[ωB97M-V/SMD//B3LYP-D4] transition state for hydrolytic cleavage of the Cd-Te bond of the Cd(OH)(H2O)2-TeH cluster of CdTe under acid attack by H3O⁺ in water, 3 further explicit waters, etchant at 1 mol/L, hydrolysis; at this point: Cd-O forms and Cd-Te breaks: Cd–Te(leaving group) Wiberg bond index = 0.08, intrinsic atomic orbital partial charge on the central cadmium atom = 1.57 e, net atomic charge of the leaving Te from IAO population analysis = -0.74 e, Cd-O WBO (bond being formed) = 0.10
[ωB97M-V/SMD//B3LYP-D4] third intermediate in the aqueous oxidation of the Cd-Te bond of Cd(OH)(H2O)2-TeH (a cluster model of CdTe) by Br2, 3 further explicit waters, etchant at 1 mol/L, multistep oxidation; at this point: with the bond whole and no new group other than water on the metal after the oxidant has split: Cd–Te(leaving group) Wiberg bond index = 0.31, intrinsic atomic orbital partial charge on the central cadmium atom = 1.49 e, net atomic charge of the leaving Te from IAO population analysis = 0.40 e
[ωB97M-V/SMD//B3LYP-D4] the second intermediate in the aqueous oxidation of the Cd-Te bond of Cd(OH)(H2O)2-TeH (a cluster model of CdTe) by H2O2, 3 further explicit waters, etchant at 1 mol/L, multistep oxidation; at this point: with the bond whole and no new group other than water on the metal after the oxidant has split: Cd–Te(leaving group) Wiberg bond index = 0.42, intrinsic atomic orbital partial charge on the central cadmium atom = 1.42 e, net atomic charge of the leaving Te from IAO population analysis = 0.62 e